Calculated properties

r2SCAN+rVV10 predicts that Mg/V co-doped zinc-blende AlN (25% Mg and 12.5% V, as fractions of cation sites) (unstressed, disorder represented by a single Al₃₀Mg₁₂V₆N₄₈ quasirandom cell) has a mean Bader net atomic charge on aluminum of 2.48 e, a mean Bader net atomic charge on vanadium of 1.98 e, a mean Bader net atomic charge on magnesium of 1.69 e and a mean Bader net atomic charge on nitrogen of -2.22 e. r2SCAN+rVV10 predicts that antipolar orthorhombic (Pbca) ZrO2 with Al on 6.25% of the cation sites and W on 3.12% of the cation sites (stress-free, one quasi-random Zr29Al2WO64 cell) has a mean Bader net atomic charge on aluminum of 2.59 e, a mean Bader net atomic charge on zirconium of 2.69 e, a mean Bader net atomic charge on tungsten of 3.13 e and a mean Bader net atomic charge on oxygen of -1.35 e. r2SCAN+rVV10 predicts that cubic rocksalt (B1) AlN with beryllium and silicon substituting 4.17% and 4.17% of the cations, respectively (unstressed, disorder represented by a single Al₄₄Be₂Si₂N₄₈ quasirandom cell) has a mean Bader net atomic charge on aluminum of 2.55 e, a mean Bader net atomic charge on silicon of 3.16 e, a mean Bader net atomic charge on beryllium of 1.75 e and a mean Bader net atomic charge on nitrogen of -2.54 e. r2SCAN+rVV10 gives the polar Pca2₁ phase of HfO₂ with 12.5 cat.% Al and compensating vacancies on 3.12% of O sites (in-plane lattice fixed to the polar phase's (111) plane at 0% biaxial strain, most stable orientation of this phase, one Hf₂₈Al₄O₆₂ special quasirandom structure) a mean Bader net atomic charge on aluminum of 2.59 e, a mean Bader net atomic charge on hafnium of 2.72 e and a mean Bader net atomic charge on oxygen of -1.40 e. r2SCAN+rVV10 gives layered hexagonal (held flat) AlN with Be on 16.7% of the cation sites and Ge on 16.7% of the cation sites (stress-free, one quasi-random Al32Be8Ge8N48 cell) a mean Bader net atomic charge on aluminum of 2.52 e, a mean Bader net atomic charge on beryllium of 1.75 e, a mean Bader net atomic charge on germanium of 2.15 e and a mean Bader net atomic charge on nitrogen of -2.33 e. r2SCAN+rVV10 predicts that AlN (wurtzite), Fe content 25% of cation sites (unstressed, disorder represented by a single Al₃₆Fe₁₂N₄₈ quasirandom cell) (remark: an electronic state is unsure) has a mean Bader net atomic charge on aluminum of 2.50 e, a mean Bader net atomic charge on iron of 1.55 e and a mean Bader net atomic charge on nitrogen of -2.26 e. r2SCAN+rVV10 predicts that antipolar o-ZrO₂ (Pbca) doped with 3.12 cat.% Al and with H on 1.56% of the anion sites (unstressed, disorder represented by a single Zr₃₁AlO₆₃H quasirandom cell) has a mean Bader net atomic charge on aluminum of 2.59 e, a mean Bader net atomic charge on zirconium of 2.69 e, a mean Bader net atomic charge on hydrogen of -0.62 e and a mean Bader net atomic charge on oxygen of -1.35 e. r2SCAN+rVV10 gives layered hexagonal (held flat) AlN with Mg on 12.5% of the cation sites and Zr on 12.5% of the cation sites, with the dopants filling whole columns along c (no applied stress or strain, modeled with an Al₃₆Mg₆Zr₆N₄₈ cell) a mean Bader net atomic charge on aluminum of 2.52 e, a mean Bader net atomic charge on zirconium of 2.32 e, a mean Bader net atomic charge on magnesium of 1.71 e and a mean Bader net atomic charge on nitrogen of -2.39 e. r2SCAN+rVV10 predicts that layered hexagonal Al₀.₆₇Sc₀.₃₃N alloyed with Ca and Ti (4.17% and 4.17% of the cation sublattice, respectively), flat layers imposed (unstressed, disorder represented by a single Al₂₈Sc₁₆Ti₂Ca₂N₄₈ quasirandom cell) has a mean Bader net atomic charge on aluminum of 2.51 e, a mean Bader net atomic charge on scandium of 1.88 e, a mean Bader net atomic charge on titanium of 2.06 e, a mean Bader net atomic charge on calcium of 1.39 e and a mean Bader net atomic charge on nitrogen of -2.23 e. r2SCAN+rVV10 predicts that tetragonal (P42/nmc) ZrO2 with Al on 12.5% of the cation sites and compensating vacancies on 3.12% of the O sites (clamped to the polar phase's (111) plane at -2% biaxial strain, in its own lowest orientation, one quasi-random Zr28Al4O62 cell) (remark: the tetragonal cell is distorted, and is tetragonal only on average) has a mean Bader net atomic charge on aluminum of 2.58 e, a mean Bader net atomic charge on zirconium of 2.69 e and a mean Bader net atomic charge on oxygen of -1.38 e. r2SCAN+rVV10 predicts that rock salt Al0.75Sc0.25N with Zn on 8.33% of the cation sites and Zr on 8.33% of the cation sites (stress-free, one quasi-random Al28Sc12Zr4Zn4N48 cell) has a mean Bader net atomic charge on aluminum of 2.52 e, a mean Bader net atomic charge on scandium of 1.89 e, a mean Bader net atomic charge on zinc of 1.13 e, a mean Bader net atomic charge on zirconium of 2.36 e and a mean Bader net atomic charge on nitrogen of -2.23 e. r2SCAN+rVV10 gives layered hexagonal AlN alloyed with Sr and Ti (8.33% and 8.33% of the cation sublattice, respectively), flat layers imposed (unstressed, disorder represented by a single Al₄₀Sr₄Ti₄N₄₈ quasirandom cell) a mean Bader net atomic charge on aluminum of 2.51 e, a mean Bader net atomic charge on strontium of 1.36 e, a mean Bader net atomic charge on titanium of 2.07 e and a mean Bader net atomic charge on nitrogen of -2.38 e. r2SCAN+rVV10 predicts that h-BN-like AlN with 6.25% Hf and 2.08% compensating vacancies on the cation sublattice, constrained to be planar (wz (0001) in-plane lattice, ε∥ = +3%, 1 SQS, Al₄₄Hf₃N₄₈) has a mean Bader net atomic charge on aluminum of 2.52 e, a mean Bader net atomic charge on hafnium of 2.34 e and a mean Bader net atomic charge on nitrogen of -2.46 e. r2SCAN+rVV10 predicts that rock salt Al0.75Sc0.25N with Ti on 8.33% of the cation sites and C on 8.33% of the anion sites (stress-free, one quasi-random Al32Sc12Ti4C4N44 cell) has a mean Bader net atomic charge on aluminum of 2.52 e, a mean Bader net atomic charge on scandium of 1.88 e, a mean Bader net atomic charge on titanium of 1.98 e, a mean Bader net atomic charge on nitrogen of -2.31 e and a mean Bader net atomic charge on carbon of -2.41 e.